Simulation summary

Task: estimate the LAK result for Ca<sub>4</sub>Ni<sub>4</sub>Ge<sub>3</sub> in Cmcm (r2SCAN-relaxed structure, a < b < c).
Answer: ballistic-limit conductance per cross-sectional area, current crossing the (001) plane 0.302 ×10¹⁵ S/m², ballistic-limit conductance per cross-sectional area, current crossing the (100) plane 0.512 ×10¹⁵ S/m², ballistic-limit conductance per cross-sectional area, current crossing the (010) plane 0.0884 ×10¹⁵ S/m², ballistic-limit conductance per cross-sectional area, current crossing the (110) plane 0.480 ×10¹⁵ S/m², ballistic-limit conductance per cross-sectional area, current crossing the (101) plane 0.515 ×10¹⁵ S/m² and ballistic-limit conductance per cross-sectional area, current crossing the (011) plane 0.170 ×10¹⁵ S/m²

Q: What does HSE06+rVV10 on r2SCAN+rVV10 geometries give for Na adatom on free-standing 1L 1H-WS<sub>2</sub> with a WS6 nanopore (one W and all six S bonded to it absent) (remark: the same calculation in r2SCAN+rVV10 missed its lab check; may not be converged; the empty opening is metastable)?
A: The relative energy of the permeation transition state (reference: isolated atom) is -2.92 eV and the transition-state energy for passing through the sheet, relative to an adatom on the pristine sheet is -1.96 eV.

Task: estimate the r²SCAN result for rhombohedral (R3m) InGaZnO<sub>4</sub> in which 6.25% of the Zn is replaced by Si ([Si] = 7.7×10²⁰ cm⁻³) (Ga and Zn ordered into separate layers, periodic C<sub>1h</sub> impurity centers in the neutral charge state, lattice vectors from r2SCAN before doping, SOC off) (remark: the same calculation in HSE06 missed its lab check).
Answer: calculated change in E<sub>g</sub> on adding as many electrons to the undoped host in jellium 0.000 eV, blue shift of the absorption edge of the undoped host at the same electron concentration in jellium 1.447 eV, electron optical mass in the jellium-doped pure host at equal carrier density 0.497 m₀ and unscreened free-carrier plasma energy of the undoped crystal with as many electrons and a uniform neutralising background 2.06 eV

Task: estimate the r2SCAN-D4//ωB97X-D3(BJ) result for dissociative ionization of gas-phase XeF<sub>4</sub> by electron impact to give XeF<sub>3</sub>⁺ + F + 2e⁻ (remark: not checked against measurements).
Answer: thermodynamic threshold energy at 0 K 13.27 eV

Task: estimate the rev-vdW-DF2 result for CHC(O)CH2O adsorbed on Cu(111) (remark: this method missed its lab check).
Answer: formation energy relative to CH<sub>4</sub>(g), H<sub>2</sub>O(g) and H<sub>2</sub>(g) 5.02 eV

Task: estimate the HSE06 result for a Si dangling bond (backed by three O) with added F near the interface of SiO2 on Si(001) (a-SiO<sub>2</sub> side of interface 1, d = 3.1 Å) (remark: one site in one model; the site was built around H, so may be tight; a lower structure may be missing; not checked against measurements).
Answer: binding energy E<sub>b</sub> referenced to an isolated F atom, positive for a bound state, with the defect charge unchanged at 0 7.02 eV, binding energy relative to an isolated F atom with the Fermi level at the Si valence band maximum (positive = bound) 6.76 eV, binding energy relative to an isolated F atom with the Fermi level at Si midgap (positive = bound) 7.02 eV and F detachment energy to a free atom (electron chemical potential at the Si conduction band bottom, positive if bound) 7.02 eV

Q: What does optB88-vdW//rev-vdW-DF2 give for CH<sub>3</sub>C(O)O_ads on iridium (111) (remark: the same calculation in rev-vdW-DF2 missed its lab check)?
A: The formation energy relative to CH<sub>4</sub>(g), H<sub>2</sub>O(g) and H<sub>2</sub>(g) is 1.25 eV.

Q: What does a collision-limit estimate on r2SCAN-D4//PBE0-D3(BJ) give for the gas-phase reaction Zr(SiMe3)(OMe)3 → Zr(OMe)3 + SiMe3 (remark: not checked against measurements)?
A: The upper-bound log10 k(p→∞) at 200 °C, with k in s⁻¹ is -5.7, the upper-bound log10 k(p→∞) at 300 °C, with k in s⁻¹ is -1.3 and the upper-bound log10 k(p→∞) at 400 °C, with k in s⁻¹ is 1.7.